| formula | symmetry | case | functional | remark | result |
|---|---|---|---|---|---|
| Si–N bond cleavage in SiF3-NHSi(CH3)3 (a cluster model of SiCN) by OH⁻ in aqueous solution | - | plus 3 explicit H2O, etchant conc. 1 M, proceeding associatively | ωB97M-V/SMD//B3LYP-D4 | this method missed its lab check; the change with temperature is unreliable; another path, with a much lower barrier, may be taken instead; ωB97M-V's Si-N barriers are far below those from measured etch rates | ΔG‡ at 80 °C (maximum rise in G from the reactants or any prior minimum) 53.3 kJ/mol; log10 of the reaction rate per bond in 1/s from the Eyring equation at 80 °C with 1 M etchant 5.0 |
| Al–CH3CH(CH2)CH3 bond scission in surface-bound Al(CH3CH(CH2)CH3)3, yielding Al(CH3CH(CH2)CH3)2* and CH3CH(CH2)CH3*, on Al/Ni-terminated NiAl(110) with a coadsorbed PF3 layer of 1.8 per nm² | - | lateral cell area: 1.64 nm² | rev-vdW-DF2 | the saddle has no imaginary mode on a rigid slab | dTS(Al-C), breaking bond 2.87 Å; net charge on the adsorbate at the saddle point (Bader partitioning) 0.19 e; zero-point energy correction to the forward activation energy -0.02 eV |
| amorphous In-Ga-Zn oxide (In:Ga:Zn = 1:3:6) | - | hydroxyl's O at interstitial H (charge +1) | LAK with a full core hole on r2SCAN geometries | such values missed their lab check; a learned potential made the glass; some sites aren't minima in HSE06; some sites include a lasting rearrangement of the glass | O K-edge absorption onset averaged over the 3 sites bonded to 1 In and 1 Zn (0.25 Mb threshold, 1 eV broadening, calibrated to the measured ZnO peak) 533.08 eV; O K-edge absorption onset averaged over the 6 sites bonded to 1 In and 2 Zn (0.25 Mb threshold, 1 eV broadening, calibrated to the measured ZnO peak) 533.45 eV; ⟨E_onset⟩ of the O K edge (mean of 8 sites coordinated to 3 Zn, σ_abs = 0.25 Mb, broadening 1 eV, aligned to exp. ZnO peak) 533.80 eV; spectral center of mass of the oxygen K-edge XAS within 528–548 eV, after 1 eV broadening and alignment to the measured ZnO peak, mean over 31 sites 539.49 eV; lowest of 31 site-resolved oxygen K-edge absorption centroids (taken from 528 to 548 eV, spectra broadened by 1 eV and calibrated to the experimental ZnO peak) 538.98 eV; center of gravity of the O K-edge absorption spectrum between 528 and 548 eV (broadened by 1 eV, calibrated against the measured peak of ZnO, highest of 31 sites) 539.92 eV |
| gas-phase dissociation LaCp2Br⁺ → LaCpBr + Cp⁺ | - | - | ωB97M-V//ωB97X-D3(BJ) | not checked against measurements | 0 K dissociation energy 4.76 eV |
| missing As atom near the interface of Al2O3 on In0.5Ga0.5As(001) terminated by cations | - | 4.9 Å into the In0.5Ga0.5As from interface 1, the upper cation-terminated (001) face of In0.5Ga0.5As against Al2O3, at a site bonded to 2 Ga + 2 In, Fermi level at the VBM of In0.5Ga0.5As, against grey As | HISS | one site in one model; includes a wider rearrangement of the stack; not checked against measurements | formation energy of the +1 charge state 2.28 eV; formation energy of the -2 charge state 5.77 eV |
| c-indium sesquioxide | - | Se_O, M_tot = 1 μ_B at q = +1, M_tot = 0 μ_B at q = 0 | HISS | one charge is never the lowest (negative U); the host also self-traps holes; such barriers missed their lab check, and real ones can be far lower | Marcus barrier for hole capture in charge state 0 0.04 eV |
| β-Ga2O3, clean (010) surface | - | ordered monolayer of the amine C12H27N (R-NH2 → RNH2*, R = dodecyl), Γ = 4.37 molecules nm⁻², 3/cell | r2SCAN+rVV10 on rev-vdW-DF2 geometries | not checked against measurements; the uncoated surface has a lower, rebuilt form; includes a rearrangement of the surface | ΔE_rxn per molecule (vs uncoated surface + gas, negative if favourable) -2.59 eV |
| tetragonal (P42/nmc) HfO2 with Y on 6.25% of the cation sites and Mo on 3.12% of the cation sites | - | stress-free, one quasi-random Hf29Y2MoO64 cell | r2SCAN+rVV10 | the cell is held, and may deform if free | average dynamical charge of Y, Born (transverse) 4.00 e; average dynamical charge of Hf, Born (transverse) 5.28 e; average dynamical charge of Mo, Born (transverse) 5.81 e; average dynamical charge of O, Born (transverse) -2.61 e |
| pre-reaction complex of the gas-phase protolysis Sn(NH2)Cl3 + NH3 → Sn(NH2)2Cl2 + HCl | - | multiplicity = 1 | ωB97X-D3(BJ) | - | d(H–Cl) for the bond formed by the reaction 2.90 Å; Mayer bond order (MBO) of the H–Cl bond created during the reaction 0.00 |
| a Ga dangling bond (backed by two As and one O) near the interface of Al2O3 on Ga-terminated GaAs(001) | - | 0.5 Å into the GaAs from interface 2, the lower cation-terminated (001) face of GaAs against Al2O3, total charge 0, reaction: Ga• + HF → Ga-F + H | DFT (r2SCAN) | one path at one site in one model; not checked against measurements | reaction energy for infinitely separated reactants and products 0.36 eV |
| a-In–Ga–Zn–O with cation ratio In:Ga:Zn = 10:1:1 | - | In atom (bonded to 5 O; 3.66 Å from the defect) at interstitial H (charge +1; as a hydroxyl; nearest metals In at 2.6 Å, Ga at 2.7 Å, In at 2.7 Å, In at 3.3 Å and In at 3.4 Å) | DFT (r2SCAN) | not checked against measurements; a learned potential made the glass; includes a lasting rearrangement of the glass; without the cell's charged background, about 0.2 eV higher per unit of positive charge; with the core hole its sign may differ | initial-state ΔBE(In 1s) vs. the In mean in the defect-free film 0.03 eV; In 1s BE shift (initial state only, same atom, defective minus pristine) -0.02 eV |
| TiB2 | P6/mmm | dissolved Ga, rich limits set by the pure elements or spontaneous vacancies, ignoring other compounds | RPBE on r2SCAN geometries | the same calculation in r2SCAN missed its lab check; may not be converged with the cell's size; this route is in doubt | Ti-rich equilibrium activation enthalpy of diffusion via V_Ti, with its most stable site as the zero of energy 12.36 eV; B-rich equilibrium activation enthalpy of diffusion via V_Ti, with its most stable site as the zero of energy 6.56 eV |
| C-doped monoclinic Hf0.5Zr0.5O2 (P21/c) with C on 1.56% of anion sites and charge-compensating vacancies on 1.56% of O sites | - | zero stress, one Hf16Zr16CO62 special quasirandom structure (SQS) | r2SCAN+rVV10 | not checked against measurements | total energy difference with respect to the polar Pca2_1 polymorph -49.1 meV per formula unit |
| amorphous InGaZnO4 with a surface OH density of 6.9 nm⁻² | - | surface O atom (bonded to Ga and Zn, and to Ta of the adsorbate; 0.9 Å below the adsorbate-free surface's top heavy atom) beside the adsorbed product of the step O-Ta(NtBu)(NEt2)2* + H2O → O-Ta(NtBu)(NEt2)(OH)* + HNEt2 (earlier: Ta(NtBu)(NEt2)3 binds at O-H and loses NEt2 as HNEt2), adsorption density 0.86 nm⁻² | r2SCAN+rVV10 | one small patch, and a learned potential made the glass; the surface is metastable, as it has a lower form; the product may have lower forms | O–Ga bond length 1.80 Å; O–Zn bond length 1.85 Å; length of the O-Ta bond to the adsorbed species 2.21 Å |
| AuCu | P4/mmm | (100) surface, L1₀, relaxed 1×1 slab of 16.1 Å, cleavage across a 2.01 Å interlayer gap, mixed Cu–Au outer layer on each side, Cu lying 0.10 Å under the top atom | DFT (r2SCAN) | - | vertical shift from the bulk lattice site (positive towards the vacuum) -0.10 Å; in-plane displacement from the bulk position 0.00 Å; net Bader charge 0.31 e; nearest Cu–Au separation 2.633 Å |
| aqueous oxidation of the Si-P bond of Si(OH)3-PH2 (a cluster model of phosphorus-doped silicon) by H2O2 | - | 1 M etchant, +3 explicit H2O, multi-step oxidation | LC-ωPBE-D3(BJ)/SMD//B3LYP-D4 | this method missed its lab check; in ωB97M-V/SMD it lies below a neighboring minimum, so is no barrier from that side | relative Gibbs energy of TS1 (Si-O bond forming and H transfer, 25 °C, separated reactants taken as zero) 72.2 kJ/mol |